DFT results

r2SCAN predicts that Ta3Rh5 in Cmmm ((001)-plane biaxial strain: +1.6%) has a density of electronic states g(E) within roughly 0.2 eV on either side of the Fermi level of 0.708 states/eV per atom, a strain-induced change in total energy of 6.418 meV atom⁻¹ and a ⟨σ∥⟩ (tension positive) of 4.162 GPa. LDA predicts that Pt2Al3 in I4/mmm (constrained to the Co2Al3 lattice) has a density of electronic states g(E) within roughly 0.2 eV on either side of the Fermi level of 0.205 states/eV per atom. PBEsol gives ZrNiSi in P63mc (on the lattice of TiNiSi) a density of electronic states g(E) within roughly 0.2 eV on either side of the Fermi level of 0.258 states/eV per atom, a Drude plasma energy ħω_p averaged over directions of 2.298 eV, an unscreened plasma energy in the basal plane of 2.488 eV, a c-axis Drude plasma frequency of 1.860 eV, an orientation-averaged ρλ product of 33.59 10⁻¹⁶ Ω m² and a ρ0λ within the basal plane of 32.09 10⁻¹⁶ Ω m². PBEsol+SOC gives TaOsRh2 in P4/mmm a density of electronic states g(E) within roughly 0.2 eV on either side of the Fermi level of 0.702 states/eV per atom. PBEsol gives ZrPd3 in Pm-3m (constrained to the TiPd3 lattice) a density of electronic states g(E) within roughly 0.2 eV on either side of the Fermi level of 0.286 states/eV per atom, a ⟨vF⟩ of 3.177 10⁵ m/s, a Drude plasma energy ħω_p averaged over directions of 2.790 eV and an orientation-averaged ρλ product of 37.74 10⁻¹⁶ Ω m². r2SCAN predicts that NbZn2Al in P4/mmm has a density of electronic states g(E) within roughly 0.2 eV on either side of the Fermi level of 0.216 states/eV per atom, a ⟨vF⟩ of 7.126 10⁵ m/s, a Drude plasma energy ħω_p averaged over directions of 4.882 eV, an unscreened plasma energy in the basal plane of 4.919 eV, a c-axis Drude plasma frequency of 4.808 eV and an orientation-averaged ρλ product of 17.96 10⁻¹⁶ Ω m². r2SCAN gives RuNiAgAl2 in I4mm (+0.75% biaxial strain in the (001) plane) (remark: doubtful: the average over energy may be far from the value at the Fermi level itself, and can even change the other way) a density of electronic states g(E) within roughly 0.2 eV on either side of the Fermi level of 0.379 states/eV per atom. rSCAN gives TiRuNiZn in Pmmm (constrained to the ScRuNiZn lattice) (remark: doubtful) a density of electronic states g(E) within roughly 0.2 eV on either side of the Fermi level of 0.275 states/eV per atom. TM gives Rh2Co3Ni in C2/m (+1% uniaxial strain along [001]) a density of electronic states g(E) within roughly 0.2 eV on either side of the Fermi level of 1.127 states/eV per atom, a spin polarization around the Fermi energy of -40.07 % and a maximum atom-resolved spin moment of 1.925 μB. PBEsol+D3 predicts that MgAgInAl in Cm has a density of electronic states g(E) within roughly 0.2 eV on either side of the Fermi level of 0.266 states/eV per atom and a ⟨vF⟩ of 10.21 10⁵ m/s. r2SCAN predicts that AgSbSn in Amm2 has a density of electronic states g(E) within roughly 0.2 eV on either side of the Fermi level of 0.369 states/eV per atom, a ⟨vF⟩ of 10.04 10⁵ m/s, a Drude plasma energy ħω_p averaged over directions of 7.231 eV and an orientation-averaged ρλ product of 11.71 10⁻¹⁶ Ω m². HSE06 predicts that CrB-type tantalum monoboride (+1.5% [001] uniaxial strain) has a density of electronic states g(E) within roughly 0.2 eV on either side of the Fermi level of 0.186 states/eV per atom, a ⟨vF⟩ of 7.292 10⁵ m/s, a strain-induced change in total energy of 3.838 meV atom⁻¹ and a stress along the uniaxial loading direction (positive for tension) of 7.390 GPa. HSE06 gives Ti6O in P-31m (+2% uniaxial strain along [11-20]) a density of electronic states g(E) within roughly 0.2 eV on either side of the Fermi level of 0.462 states/eV per atom, a strain-induced change in total energy of 3.778 meV atom⁻¹ and a stress along the uniaxial loading direction (positive for tension) of 4.005 GPa. LDA predicts that La2Zn3Ge in Pmm2 has a density of electronic states g(E) within roughly 0.2 eV on either side of the Fermi level of 0.965 states/eV per atom. HSE06 gives Hf4CO3 in P4/mmm (on the lattice of Hf4CN3) a density of electronic states g(E) within roughly 0.2 eV on either side of the Fermi level of 0.346 states/eV per atom. vdW-DF3-opt2 gives Hf3W2 in R-3m (constrained to the Ta3W2 lattice) a density of electronic states g(E) within roughly 0.2 eV on either side of the Fermi level of 0.914 states/eV per atom. r2SCAN gives V3Mo5 in P4/mmm (under an applied pressure of 16 GPa) (remark: doubtful: the average over energy may be far from the value at the Fermi level itself, and can even change the other way) a density of electronic states g(E) within roughly 0.2 eV on either side of the Fermi level of 0.511 states/eV per atom. PBEsol predicts that PdNiB2 in Pmn2_1 has a density of electronic states g(E) within roughly 0.2 eV on either side of the Fermi level of 0.384 states/eV per atom, a Hill shear modulus of 81.62 GPa, a Young's modulus E in the Hill approximation of 221.3 GPa, a ν_VRH of 0.356, an isotropic aggregate VP of 6.521 km s⁻¹ and a transverse elastic wave velocity in the polycrystal of 3.087 km s⁻¹. r²SCAN-L gives VPtS2Se2 in P3m1 a density of electronic states g(E) within roughly 0.2 eV on either side of the Fermi level of 0.412 states/eV per atom, a spin polarization around the Fermi energy of 73.69 % and a maximum atom-resolved spin moment of 1.325 μB. rSCAN predicts that Sc2SbBi in P6_3/mmc ((0001)-plane biaxial strain: +1.5%) has a density of electronic states g(E) within roughly 0.2 eV on either side of the Fermi level of 0.190 states/eV per atom. r2SCAN predicts that ordered Ta2W0.5Mo0.5Pt in Amm2 has a density of electronic states g(E) within roughly 0.2 eV on either side of the Fermi level of 0.661 states/eV per atom. PBEsol predicts that infinite-layer SrCuO2 (+4.5% shear, axes [110] and [001]) has a density of electronic states g(E) within roughly 0.2 eV on either side of the Fermi level of 0.176 states/eV per atom, a ⟨vF⟩ of 6.815 10⁵ m/s, a strain-induced change in total energy of 4.434 meV atom⁻¹ and a shear component of the stress tensor of 2.446 GPa. PBEsol+SOC gives LaAl2Si2 in P-3m1 (+1% biaxial strain in the (0001) plane) a density of electronic states g(E) within roughly 0.2 eV on either side of the Fermi level of 0.391 states/eV per atom. HSE06 predicts that Ta3NbN4 in P-6m2 has a density of electronic states g(E) within roughly 0.2 eV on either side of the Fermi level of 0.017 states/eV per atom.